{"formula": "AuNbS2", "sg": "P-6m2, #187", "xc": "the RPA on formation and cohesion (on r2SCAN's orbitals)", "E_f (RPA) [eV/atom]": -0.89, "RPA cohesive energy [eV/atom]": 4.82}
{"formula": "BaPo", "sg": "Fm-3m", "xc": "the RPA on formation and cohesion (on r2SCAN's orbitals)", "E_f (RPA) [eV/atom]": -1.89, "RPA cohesive energy [eV/atom]": 3.91}
{"formula": "Li4InF7", "sg": "P-1", "xc": "the RPA on formation and cohesion (on r2SCAN's orbitals)", "remark": "from fcc In", "E_f (RPA) [eV/atom]": -2.919}
{"formula": "Ca2Pt3O8", "sg": "R-3m, #166", "xc": "the RPA on formation and cohesion (on r2SCAN's orbitals)", "E_f (RPA) [eV/atom]": -1.49, "RPA cohesive energy [eV/atom]": 4.53}
{"formula": "V6NiGa", "sg": "Pm-3, #200", "xc": "the RPA on formation and cohesion (on r2SCAN's orbitals)", "E_f (RPA) [eV/atom]": -0.16}
{"formula": "rock-salt BaTe", "sg": "Fm-3m, #225", "lab value": "formation enthalpy = -64.4 kcal/mol (298 K), cohesive energy = 707 kJ/mol (heats of formation)", "xc": "the RPA on formation and cohesion (on r2SCAN's orbitals)", "E_f (RPA) [eV/atom]": -2.10, "RPA cohesive energy [eV/atom]": 4.10}
{"formula": "Cu4TiS4", "sg": "I-42m", "xc": "the RPA on formation and cohesion (on r2SCAN's orbitals)", "remark": "from hcp Ti", "E_f (RPA) [eV/atom]": -0.70}
{"formula": "BaSeO4", "sg": "Pnma, #62", "lab value": "formation enthalpy = -280 kcal/mol (298 K)", "xc": "the RPA on formation and cohesion (on r2SCAN's orbitals)", "E_f (RPA) [eV/atom]": -1.95, "RPA cohesive energy [eV/atom]": 4.28}
{"formula": "Pd5InAs", "sg": "P4/mmm, #123", "xc": "the RPA on formation and cohesion (on r2SCAN's orbitals)", "remark": "from fcc In and grey As", "E_f (RPA) [eV/atom]": -0.54}
{"formula": "Ba2HOI", "sg": "P3m1, #156", "xc": "the RPA on formation and cohesion (on r2SCAN's orbitals)", "E_f (RPA) [eV/atom]": -1.98, "RPA cohesive energy [eV/atom]": 3.89}
{"formula": "NaBC", "sg": "P63/mmc", "xc": "the RPA on formation and cohesion (on r2SCAN's orbitals)", "E_f (RPA) [eV/atom]": -0.14, "RPA cohesive energy [eV/atom]": 4.71}
{"formula": "ScIn", "sg": "P4/mmm, #123", "xc": "the RPA on formation and cohesion (on r2SCAN's orbitals)", "remark": "from fcc In", "E_f (RPA) [eV/atom]": -0.469}